cubic indium nitride, +1.2% uniaxial strain parallel to [111]; r²SCAN+D4; energy relative to the unstrained cell: 1.432 meV/atom; uniaxial stress, positive in tension: 2.559 GPa
W$_{3}$SiGe$_{5}$ in C2, under +5.4% shear between [001] and [010]; SG4; energy relative to the unstrained cell: 14.15 meV/atom; shear stress: 5.740 GPa
2H-silicon carbide in P6$_{3}$mc, (11-20) biaxial strain, ε = +2.4%; PET-MAD-S 1.6 (machine-learned potential); energy relative to the unstrained cell: 18.52 meV/atom; mean in-plane stress, positive in tension: 11.59 GPa
KLaS2 in R-3m, +3% uniaxial strain along [1-100]; PET-OMat-S (machine-learned potential); energy relative to the unstrained cell: 5.228 meV/atom; uniaxial stress, positive in tension: 1.926 GPa
L10 AuCu in P4/mmm, -2.4% axial strain along [001] at fixed cross-section; PET-OMat-S (machine-learned potential); energy relative to the unstrained cell: 4.128 meV/atom; uniaxial stress, positive in tension: -3.796 GPa
GePb$_{2}$Si$_{2}$C$_{4}$Sn in P1, +1% uniaxial strain parallel to [001]; OFR2; energy relative to the unstrained cell: 0.964 meV/atom; uniaxial stress, positive in tension: 2.049 GPa
barium hexafluorostannate in Fm-3m, under biaxial strain of +1.6% in the (001) plane, other dimensions fixed; PET-MAD-S 1.6 (machine-learned potential); energy relative to the unstrained cell: 3.826 meV/atom; mean in-plane stress, positive in tension: 1.510 GPa
SnGeSi$_{4}$ in I-4m2, (001) biaxial strain, ε = -0.75%; r²SCAN; energy relative to the unstrained cell: 1.250 meV/atom; mean in-plane stress, positive in tension: -1.146 GPa
CsRbHCl in R3m, under biaxial strain of +1.6% in the (0001) plane, other dimensions fixed; MS-PBEl; energy relative to the unstrained cell: 1.130 meV/atom; mean in-plane stress, positive in tension: 0.332 GPa
A-type yttria, +2.25% uniaxial strain parallel to [1-100]; PET-MAD-S 1.6 (machine-learned potential); energy relative to the unstrained cell: 1.194 meV/atom; uniaxial stress, positive in tension: 1.135 GPa
Sc$_{2}$S$_{2}$Te in Immm, (100) biaxial strain, ε = +1.5%; r²SCAN; energy relative to the unstrained cell: 4.043 meV/atom; mean in-plane stress, positive in tension: 1.768 GPa
hexagonal Mn3Ge in P63/mmc, -1.5% uniaxial strain along [0001]; MACE-MPA-0 (machine-learned potential); energy relative to the unstrained cell: 1.914 meV/atom; uniaxial stress, positive in tension: -3.492 GPa